DFT results

| Formula | Space group | Method | Result |
|---|---|---|---|
| Rb2WBr4Cl2 | C2/m, No. 12 | HSE | calculated energy gap 1.20 eV |
| La6PSe2S3 | C2/m, No. 12 | r2SCAN+rVV10 | elastic shear modulus 43.1 GPa; modulus of elasticity in tension 110 GPa; Poisson's ratio σ 0.28; ρ 5.83 g/cc; modulus of hydrostatic compression 81.6 GPa; universal anisotropy index (5G_V/G_R + K_V/K_R − 6) 2.0 |
| GeSi2S6 | C2/c | r²SCAN | bulk modulus B_0 28 GPa |
| CaTi2Rh3 | P4/mmm, No. 123 | r²SCAN | mean Bader charge on calcium atoms 1.26 e; mean Bader charge on titanium atoms 1.50 e; mean Bader charge on rhodium atoms -1.42 e |